First-principles data

When the point defect Ir_Al in sapphire (alumina) (charge +2, spin 1, about C1 symmetry, nucleus: Al with 6 O at 1.79 to 2.12 Å, 2.89 Å from the atom with the most spin) is calculated with PBEsol on HSE06 geometries, the quadrupole coupling eQVzz/h of ²⁷Al is -3.87 MHz and the net spin on the atom (in its Voronoi cell) is 0.005 electrons. We ran DD-PBE0 on HSE06 geometries on the point defect Sr_Al in w-aluminum nitride (charge 0, spin 1/2, about Cs symmetry, nucleus: Al with 4 N at 1.85 to 1.90 Å, 1.9 Å from the atom with the most spin, mean of 2 alike) (remark: the sign means little, as η is near 1) and found that its quadrupole coupling eQVzz/h of ²⁷Al is 6.17 MHz.